Calculated properties

amorphous BN with sp² bonding, reaction B-N + H2S → B-SH + H-N of one molecule with one B-N bond, at one 1.46 Å bond picked as typical, with the attacked B bonded to 3 N, and the leaving N to 3 B at angles of 121° and 129° to the bond, at the transition state / r2SCAN+rVV10 (remark: the glass is a bond-switching model) / net Bader charge of the boron atom under attack 2.19 e / Bader charge q(N) of the leaving atom -2.10 e / atoms-in-molecules (AIM) net charge of the molecule's sulfur -0.36 e / net Bader charge on the transferring H 0.33 e
amorphous Ga-Zn oxide (Ga:Zn = 2:1), O atom (bonded to 3 Ga; 3.33 Å from the defect) at an O vacancy (charge +2; the missing O was bonded to 2 Ga and 2 Zn; nearest metals Ga at 2.1 Å, Zn at 2.2 Å, Ga at 2.4 Å, Ga at 3.5 Å and Zn at 3.5 Å) / r2SCAN (remark: not checked against measurements; a learned potential made the glass; includes a lasting rearrangement of the glass; without the cell's charged background, about 0.2 eV higher per unit of positive charge; with the core hole its sign may differ) / initial-state O 1s binding energy relative to the average for oxygen in the defect-free film 0.78 eV / initial-state chemical shift of the O 1s XPS binding energy from the same atom's defect-free value 0.62 eV
ZrO₂:Y (Pca2₁, 12.5% cation-site substitution, 3.12% of O sites vacant for charge balance), (001) film at 0% biaxial strain, one quasi-random Zr28Y4O62 cell / PBEsol (remark: not checked against measurements; a more distorted form of the stress-free polar phase is lower) / mean strain-clamped static permittivity, electronic plus ionic 26.7 / static dielectric constant normal to the film at fixed strain 31.3 / orientationally averaged ε∞ 5.28 / ε11^S (static, a = long axis) 21.8 / low-frequency dielectric constant along [010], clamped cell 26.9 / static relative permittivity εr along the polar c-axis at constant strain 31.3
Al₂SbAs [P4̄m2, No. 115], oxygen-on-arsenic substitution, an ordered alloy, in the growth that favours it most, with chemical potentials relative to the elements of -5.61 eV for O and -1.22 eV for As / r2SCAN+rVV10 with HSE06 band edges (remark: not checked against measurements) / formation energy in the +1 charge state with the Fermi level at the valence band maximum 2.48 eV / formation energy in the 0 charge state with the Fermi level at the valence band maximum 3.29 eV / formation energy in the -1 charge state with the Fermi level at the valence band maximum 3.96 eV / defect formation energy E^f for a mid-gap Fermi level 3.15 eV
diamond cubic silicon [Fd3̄m, No. 227], substitutional potassium, neutral, 1 unpaired electron, K relaxed off the site / r2SCAN + T-matrix (remark: not checked against measurements; leaves out scattering by the defect's spin or reorientation; rough, as an atom is too loosely held to be harmonic) / frequency of the lowest phonon-scattering resonance, sharp or broad, determined from scattering phase shifts 1.4 THz
amorphous ternary oxide containing indium and gallium in a mole ratio of 1 to 5, Ga atom (neighbours O at 1.93, 1.93, 1.95, 1.97 and 2.25 Å; H at 1.89 Å; nearest metal Ga at 2.97 Å; 1.89 Å from the defect) at interstitial H (charge -1; as H on metal; nearest metals Ga at 1.9 Å, In at 1.9 Å, Ga at 3.0 Å, Ga at 3.2 Å and Ga at 3.5 Å) / LAK ΔSCF on r2SCAN geometries (remark: not checked against measurements; a learned potential made the glass; usually not the lowest form at this charge; without the cell's charged background, about 0.2 eV higher per unit of positive charge) / Ga 2p chemical shift in binding energy, referenced to the average of all Ga sites in the defect-free film 0.09 eV
a shorted capacitor of wurtzite Al0.67Sc0.33N (0001) on Pt(111) and under W-ended WN(0001), 8 cation planes thick, ordered alloy with zigzag chains of the rarer cation, fcc Pt and NiAs-type WN strained to fit the film, abrupt single-domain model, polarized toward the top interface / PBEsol on r2SCAN+rVV10 geometries (remark: the same calculation in HSE06 missed its lab check) / conduction-band offset from the electrode Fermi level (P away from the interface) 1.50 eV / φBn at the interface where P points from the film into the electrode 1.21 eV / p-type Schottky barrier with polarisation pointing away from the interface 1.25 eV / hole Schottky barrier height with polarization pointing toward the interface 1.54 eV
O vacancy with added H and OH near the interface of SiO2 on Si(001) (model 2), 0.8 Å into the Si from interface 1 / r2SCAN (remark: one site in one model; one charge is only metastable; a lower structure may be missing; the same calculation in HSE06 missed its lab check) / thermodynamic charge-state transition energy (+2/0) from the top of the silicon valence band -0.67 eV / thermodynamic charge-state transition energy (+1/0) from the top of the silicon valence band -1.36 eV